Computed values

optB88-vdW//rev-vdW-DF2 run on step in which adsorbed C2H5 and adsorbed O react to give adsorbed C2H4 and adsorbed OH on Ir(211) (remark: the same calculation in rev-vdW-DF2 missed its lab check) finished: barrier height from the separately adsorbed reactants = 1.51 eV
ωB97M-V//r2SCAN+rVV10 run on a-SiO2 with an OH site density of 4.1 sites/nm², reaction OH* + benzotriazole → C6H4N3* + H2O, cell footprint 1.45 nm² (remark: r2SCAN+rVV10 missed its lab check on barriers; one patch of a glass that a learned potential made; the slab has a lower form) finished: Ea from the adsorbed state = 1.49 eV, ΔETS (vs. separated reactants) = 0.06 eV
HSE06 + one-dimensional multiphonon theory run on monoclinic hafnium dioxide (P2_1/c, monoclinic), Ti_Hf center, total magnetic moment 1 μB for q = +1 and 0 μB for q = 0 (remark: the host also self-traps holes; from an extrapolated curve; near or past the s-wave limit, so it only shows fast capture; such values missed their lab check badly, and real capture can be far faster) finished: hole capture cross section by direct multiphonon emission at 300 K for the defect in charge state 0 = 6e-16 cm², hole capture cross section by direct multiphonon emission at 150 K for the defect in charge state 0 = 7.8e-17 cm², hole capture cross section by direct multiphonon emission at 450 K for the defect in charge state 0 = 1.6e-15 cm², direct multiphonon hole capture coefficient at 300 K for the defect in charge state 0 = 4e-09 cm³/s, thermal activation energy of σp near 300 K, hole capture by the defect in charge state 0 = 0.07 eV
r2SCAN+rVV10 run on clean TiN(100) surface, reaction [C5H4N]* + MoF6 → F* + [C5H4N]MoF5* at a full inhibitor layer of pyridine (bound by pyridine → C5H4N* + ½ H2; 4.5 per nm²), cell footprint 1.78 nm² (remark: not checked against measurements; from a constrained structure, not a true saddle; the top may be a constrained point on the way into the layer) finished: ΔETS (vs. separated reactants) = -0.39 eV
rev-vdW-DF2 run on surface-bound SiHCl3 on silicon-terminated Mo5Si3(110) finished: change in zero-point vibrational energy (ZPVE) upon adsorption = -0.01 eV, total net Bader charge summed over the adsorbate atoms = -0.06 e, adsorption-induced work function change at a coverage of one adsorbate per 1.01 nm² = -0.11 eV, highest harmonic wavenumber of the adsorbate = 1997 cm^-1
HSE06 (partly with r2SCAN force constants) + T-matrix and Boltzmann transport run on sapphire (aluminium oxide), Zn_i center, q = +2, defect density 1×10²⁰ cm⁻³, without phonon-carrier scattering, orientational average (remark: the same calculation in r2SCAN missed its lab check on dopants that give free carriers; the defect's scattering is probably a little low) finished: lattice thermal conductivity reduction at 300 K = 25 %, additional thermal resistivity at 300 K = 9.1 m K/kW
LAK on r2SCAN geometries run on InGaZnO4 (amorphous, low density, 5.53 g/cm³), O atom (bonded to 2 In and 1 Ga; 2.69 Å from the defect) at an O vacancy holding one H (charge -1; as H on metal; the missing O was bonded to 3 In and 1 Zn; nearest metals In at 1.7 Å, Zn at 2.0 Å, In at 2.5 Å, In at 2.7 Å and In at 2.8 Å) (remark: such values missed their lab check; a learned potential made the glass; it may ionize in a larger cell; metals trap two of the electrons, and in HSE06 such forms are almost never as stable as charge +1) finished: C_Q (e²qQ/h) of ¹⁷O = 4.72 MHz
r2SCAN with HSE06 band edges run on B-niobia (C2/c, monoclinic), W_Nb center, under the most favourable growth conditions for the dopant, Δμ_W = -0.05 eV and Δμ_Nb = -2.13 eV relative to the elemental phases (remark: not checked against measurements) finished: formation energy at the VBM for charge state +1 = -3.07 eV, E_form (EF at midgap) = -1.04 eV
scalar-relativistic r2SCAN run on an isolated pair of neutral Zn and Ta atoms, lowest electronic state found, the interaction energy over the bare nuclei's repulsion (remark: not checked against measurements; lacks spin-orbit coupling, which matters here) finished: screening function at an interatomic distance of 1 Å = 0.00499, screening function at an interatomic distance of 1.1 Å = 0.00344, screening function at an interatomic distance of 1.2 Å = 0.00238, screening function at an interatomic distance of 1.3 Å = 0.00166, screening function at an interatomic distance of 1.4 Å = 0.00116, screening function at an interatomic distance of 1.5 Å = 0.000820
r2SCAN on PBEsol geometries run on wolfram (W) (Im-3m, cubic), substitutional Y (W site) at the 1/2⟨111⟩ dislocation of screw character, slip vector 1/2⟨111⟩, line sense along ⟨111⟩, one defect per 8.2 Å of dislocation length (remark: this method missed its lab check) finished: Eb to the dislocation, positive if attractive = 0.55 eV
RPBE//rev-vdW-DF2 run on atomic H adsorbed on Al/Sc-terminated Al3Sc(111) precovered with 16.4 Al per nm², 1.16 nm² cell (remark: the same calculation in rev-vdW-DF2 missed its lab check on clean surfaces; the surface itself rearranges) finished: energy of formation from H2(g) = -0.27 eV, adsorption energy difference from the bare surface (positive if weaker) = 0.04 eV
transition-state theory with Eckart tunneling on PW6B95-D3(BJ)//ωB97X-D3(BJ) run on silylation channel of the gas-phase SiHCl3 + Si2H6 reaction leading to SiH3SiCl3 + SiH4 (remark: not checked against measurements) finished: log10(k∞/cm³ molecule⁻¹ s⁻¹) at 100 °C = -48.6, log10(k∞/cm³ molecule⁻¹ s⁻¹) at 200 °C = -41.4, log10(k∞/cm³ molecule⁻¹ s⁻¹) at 300 °C = -36.7, log10(k∞/cm³ molecule⁻¹ s⁻¹) at 400 °C = -33.4